Computed values

* eta-Zr4Pd2O, nitrogen-for-oxygen substitution (NO), 1/4 substitution: RPBE (remark: doubtful: it includes the strain energy of another functional's geometry) substitution energy 1.19 eV
* AlOCl (Pmmn), N substituting for O, 1 in 8: DFT (LDA) (remark: doubtful: it includes the strain energy of another functional's geometry) substitution energy 5.34 eV
* MoGeSi (I4mm), W substituting for Mo, 1 in 9: DFT-PBEsol substitution energy 0.54 eV
* AcN (P63mc), Ge substituting for N, 1 in 24: MACE-MPA-0 (machine-learned potential) substitution energy 2.37 eV
* pyrite-type ZnSe2, iodine-for-selenium substitution (ISe), 1/16 substitution: DFT-PBEsol substitution energy 0.81 eV
* Nb (Im-3m), Hf substituting for Nb, 1 in 32: DFT-PBE substitution energy 0.23 eV
* GeSi2C2Sn (P3m1), boron-for-carbon substitution (BC) (next to 3 Si and 1 Sn), 1/8 substitution: DFT-r2SCAN (remark: doubtful) substitution energy -1.43 eV
* InAl3As4 (P-43m), lead-for-aluminum substitution (PbAl), 1/12 substitution: PBEsol+D3(BJ) (remark: doubtful: it includes the strain energy of another functional's geometry) substitution energy 2.01 eV